{"compound": "MnVO3", "space_group": "R3c", "method": "PBEsol", "formation enthalpy [eV atom⁻¹]": -2.0}
{"compound": "PbSnPF", "space_group": "Amm2", "system": "at 2 GPa", "method": "PBEsol", "longest P bond length in the first coordination shell [Å]": 2.781, "relative change in volume ΔV/V0 [%]": -4.477}
{"compound": "InAlPAs", "space_group": "Pm", "system": "in the unit cell of InAlPSb", "method": "LDA", "electron effective mass m* [m0]": 0.04}
{"compound": "CdI2-type magnesium iodide", "system": "under +1.12% shear between [1-100] and [11-20]", "method": "PBE+D3(BJ)", "lowest zone-centre optic mode frequency (negative when imaginary) [cm-1]": 66.23, "average high-frequency dielectric constant": 4.366, "directionally averaged long-wavelength refractive index": 2.089}
{"compound": "aluminium niobate (AlNbO4)", "space_group": "P-4m2", "method": "MS2", "remark": "doubtful", "hole effective mass (harmonic mean over directions) [m0]": 1.050}
{"compound": "ordered Ge0.25Si0.75", "space_group": "P2/m", "system": "under biaxial strain of -2.4% in the (100) plane", "method": "PBEsol", "lowest zone-centre optic mode frequency (negative when imaginary) [cm-1]": 73.51}
{"compound": "cubic BTO", "space_group": "Pm-3m", "method": "PBEsol", "theoretical density [g/cm^3]": 6.122, "⟨dNN⟩ [Å]": 2.157, "unit cell dimension a [Å]": 3.984, "shortest interatomic distance involving Ti [Å]": 1.992, "observed": "density = 6.02 g/cm³ (cubic), a = 3.98 Å (E2_1 (perovskite type))"}
{"compound": "TiF2Br2", "space_group": "Cmmm", "method": "LDA", "calculated minimum direct band gap [eV]": 0.542}
{"compound": "InGaAlP3", "space_group": "Imm2", "method": "PBEsol", "vL (polycrystal) [km/s]": 5.921, "transverse elastic wave velocity in the polycrystal [km/s]": 3.306, "Debye temperature from elastic constants [K]": 391.9}
{"compound": "TaW2", "space_group": "Fmmm", "system": "-2% [100] uniaxial strain", "method": "EAM (force field)", "cell volume per atom [A^3/atom]": 16}
{"compound": "Fe2Co3Pt3", "space_group": "P-4m2", "system": "under +4.5% shear between [001] and [100]", "method": "PBE", "electronic density of states near the Fermi level (within about 0.2 eV) [states/eV per atom]": 0.827, "spin polarization near EF [%]": -46.42, "maximum site-projected spin moment [Bohr magnetons]": 2.941}
{"compound": "CdHgZn2Te4", "space_group": "I-4", "system": "+0.75% [110] uniaxial strain", "method": "PBEsol", "unit cell dimension a [Å]": 6.320, "lattice parameter c [Å]": 12.43, "theoretical density [g/cm^3]": 6.381, "⟨dNN⟩ [Å]": 2.678, "shortest Zn–X distance (X in the first shell) [Å]": 2.633, "longest Zn bond length in the first coordination shell [Å]": 2.637}
{"compound": "Ga3B2NP4", "space_group": "R3m", "system": "under +4.5% shear between [0001] and [11-20]", "method": "PBEsol", "E(ε) − E(0) [meV atom⁻¹]": 5.897, "shear component of the stress tensor [GPa]": 2.760}
{"compound": "ordered CdS0.5Se0.5", "space_group": "P3m1", "system": "under biaxial strain of +1% in the (0001) plane", "method": "optB88-vdW", "remark": "doubtful: the differences between the cells may be largely numerical noise or rounding", "electron effective mass m* [m0]": 0.07}
{"compound": "TaW3Se8", "space_group": "Pmm2", "system": "under biaxial strain of +3% in the (010) plane", "method": "GFN1-xTB (tight binding)", "electronic density of states near the Fermi level (within about 0.4 eV) [states/eV per atom]": 0.277, "E(ε) − E(0) [meV atom⁻¹]": 19.43, "direction-averaged in-plane stress σip (positive for tension) [GPa]": 5.343}
{"compound": "WRu2Co3", "space_group": "P3m1", "method": "PW91", "net magnetization [μ_B/atom]": 0.5}
{"compound": "AlGaN2", "space_group": "P3m1", "method": "HSEsol", "calculated band-gap energy [eV]": 4.1}
{"compound": "Sb2AsPO8", "system": "2D form", "method": "HSE06@PBE", "calculated band-gap energy [eV]": 5.0}
{"compound": "SrAl2ZrO6", "space_group": "I-42m", "method": "AM05", "hole effective mass (harmonic mean over directions) [m0]": 0.987}
{"compound": "TiGe2TaO6", "space_group": "Fm-3m", "method": "PBE", "electronic density of states near the Fermi level (within about 0.2 eV) [states/eV per atom]": 0.455}
{"compound": "AlB5As6", "space_group": "P-6m2", "method": "LDA", "electron effective mass m* [m0]": 0.41}
{"compound": "ordered Mg0.5Zn0.5O", "space_group": "P3m1", "system": "under biaxial strain of +2% in the (10-10) plane", "method": "GLLB-SC", "remark": "doubtful", "hole effective mass (harmonic mean over directions) [m0]": 1.026}
{"compound": "CrNbS4", "space_group": "Cmmm", "system": "spins alternating (001) planes", "method": "revPBE", "cell volume per atom [A^3/atom]": 20}
{"compound": "SrMn2As2O8", "space_group": "R-3", "method": "PBE+U", "net magnetization [μ_B/atom]": 0.0}
{"compound": "Fe4Ta2O9", "space_group": "P-3c1", "system": "under biaxial strain of +0.75% in the (0001) plane", "method": "PBE", "electronic density of states near the Fermi level (within about 0.4 eV) [states/eV per atom]": 0.529, "spin polarization near EF [%]": -99.90, "maximum site-projected spin moment [Bohr magnetons]": 3.601, "E(ε) − E(0) [meV atom⁻¹]": 0.856, "direction-averaged in-plane stress σip (positive for tension) [GPa]": 1.803}
{"compound": "InBAsSb", "space_group": "R3m", "method": "MACE-MPA-0 (machine-learned potential)", "bulk modulus K [GPa]": 56}
{"compound": "In2GaAlS6", "space_group": "R3", "method": "HSE06@PBE", "calculated minimum direct band gap [eV]": 2.149}
{"compound": "In2SbBi", "space_group": "R3m", "system": "under biaxial strain of -1.6% in the (0001) plane", "method": "PET-OMAD-S (machine-learned potential)", "cell volume per atom [A^3/atom]": 35}
{"compound": "Co2Ni2Cu4Al7", "space_group": "P3m1", "method": "EAM (force field)", "bulk modulus K [GPa]": 100}
{"compound": "Ge4S2SeTe", "space_group": "Pm", "system": "under biaxial strain of +2% in the (001) plane", "method": "LDA", "electron effective mass m* [m0]": 0.18}
{"compound": "Al3B3N4Sb2", "space_group": "P3m1", "method": "PET-MAD-S 1.6 (machine-learned potential)", "remark": "doubtful: it includes the strain energy of another functional's geometry", "formation enthalpy [eV atom⁻¹]": 0.0}
{"compound": "cubic tricesium hexafluoroaluminate", "system": "-1% [111] uniaxial strain", "method": "r2SCAN", "electron effective mass m* [m0]": 0.44}